First-principles data

Compound & Symmetry & Case & Functional & Remark & Result \\
\hline
hexagonal GaN & - & beryllium substitutional on gallium, in its lowest form at each charge & r2SCAN meta-GGA & not checked against measurements & relaxation volume (charge -1, Fermi level at the valence band top) -7.1 Å³; relaxation volume (charge -1, Fermi level at the conduction band bottom) -12.8 Å³; slope of the formation energy with tensile biaxial strain in the (001) plane (charge -1, Fermi level at the valence band top) 163 meV/%; slope of the formation energy with tensile strain under uniaxial stress along [100] (charge -1, Fermi level at the valence band top) 55 meV/% \\
monoclinic HfO$_2$ & - & mercury substitutional on hafnium, in its lowest form at each charge & r2SCAN meta-GGA & not checked against measurements & relaxation volume (charge -1, Fermi level at the valence band top) 8.6 Å³; relaxation volume (charge -1, Fermi level at the conduction band bottom) 7.7 Å³ \\
corundum (Al$_2$O$_3$) & - & native oxygen interstitial adjacent to a silicon substitutional on aluminum, in its lowest form at each charge & r2SCAN meta-GGA & not checked against measurements & relaxation volume (charge +1, Fermi level at the valence band top) 7.9 Å³; relaxation volume (charge +1, Fermi level at the conduction band bottom) 15.9 Å³; slope of the formation energy with tensile biaxial strain in the (001) plane (charge +1, Fermi level at the valence band top) -166 meV/%; slope of the formation energy with tensile strain under uniaxial stress along [100] (charge +1, Fermi level at the valence band top, minimum over orientations) -126 meV/%; slope of the formation energy with tensile strain under uniaxial stress along [100] (charge +1, Fermi level at the valence band top, maximum over orientations) 5 meV/% \\
BN & F$\bar{4}$3m & hydrogen interstitial defect adjacent to a vacant boron site, in its lowest form at each charge & DD-r²SCAN & not checked against measurements & relaxation volume (charge 0) 2.2 Å³; slope of the formation energy with tensile biaxial strain in the (001) plane (charge 0) -89 meV/%; slope of the formation energy with tensile strain under uniaxial stress along [110] (charge 0, minimum over orientations) -63 meV/%; slope of the formation energy with tensile strain under uniaxial stress along [110] (charge 0, maximum over orientations) -27 meV/% \\
HfZrO4 & Pc & Si on Hf's site, an ordered alloy, in its lowest form at each charge & r2SCAN meta-GGA & not checked against measurements & relaxation volume (charge +1, Fermi level at the valence band top) 6.3 Å³; relaxation volume (charge +1, Fermi level at the conduction band bottom) 8.4 Å³ \\
AlRu & Pm$\bar{3}$m & phosphorus substitutional on ruthenium & r2SCAN meta-GGA & - & relaxation volume (216-site supercell) 2.2 Å³; distance from the defect atom to the nearest Al atom 2.49 Å; displacement of the P defect atom from the center of its site 0.34 Å; Bader charge of the P defect atom -1.22 e \\
bcc Nb & - & substitutional titanium & r2SCAN meta-GGA & the same calculation in PBEsol missed its lab check & relaxation volume -1.0 Å³; slope of the formation energy with tensile biaxial strain in the (110) plane 5 meV/%; slope of the formation energy with tensile strain under uniaxial stress along [100] 3 meV/% \\
c-Si & - & fluorine interstitial defect adjacent to substitutional carbon, in its lowest form at each charge & r2SCAN meta-GGA & - & relaxation volume (charge -1, Fermi level at the valence band top) -17.8 Å³; relaxation volume (charge -1, Fermi level at the conduction band bottom) -14.9 Å³; slope of the formation energy with tensile biaxial strain in the (001) plane (charge -1, Fermi level at the valence band top, minimum over orientations) 135 meV/%; slope of the formation energy with tensile biaxial strain in the (001) plane (charge -1, Fermi level at the valence band top, maximum over orientations) 137 meV/%; slope of the formation energy with tensile strain under uniaxial stress along [110] (charge -1, Fermi level at the valence band top, minimum over orientations) 58 meV/%; slope of the formation energy with tensile strain under uniaxial stress along [110] (charge -1, Fermi level at the valence band top, maximum over orientations) 71 meV/% \\